DFT results

Ti2AlC [P6_3/mmc], P bound to the Ti vacancy, P next to 5 Ti and 7 Al, one Al atom moved from its own site to a site of Ti; PBEsol on rescaled r2SCAN geometries (remark: not checked against measurements; the lone vacancy reconstructs, with one Al atom moved from its own site to a site of Ti); interstitial P–vacancy binding energy without zero-point correction (positive = attractive) 2.90 eV; energy released when the vacancy captures an interstitial P atom (positive if exothermic, with r²SCAN zero-point correction) 2.92 eV
titanium monosilicide (TiSi) [Pnma], P bound to the Ti vacancy, P next to 2 Si and 6 Ti, one Si atom moved from its own site to a site of Ti; RPBE on rescaled r2SCAN geometries (remark: not checked against measurements); interstitial P–vacancy binding energy without zero-point correction (positive = attractive) 2.62 eV; energy released when the vacancy captures an interstitial P atom (positive if exothermic, with r²SCAN zero-point correction) 2.63 eV
niobium trialuminide (NbAl3) [I4/mmm], P bound to the Al vacancy, the lowest of the inequivalent Al sites, P next to 8 Al and 4 Nb; r2SCAN+rVV10 on rescaled r2SCAN geometries (remark: not checked against measurements; includes the vacancy's move to another kind of site); interstitial P–vacancy binding energy without zero-point correction (positive = attractive) 5.95 eV; energy released when the vacancy captures an interstitial P atom (positive if exothermic, with r²SCAN zero-point correction) 5.98 eV